Calculated properties

MnSr$_{2}$SeO$_{6}$ (I4/m) / DFT-HSE06 (remark: not the ground state) / net magnetic moment 0.30 μB per atom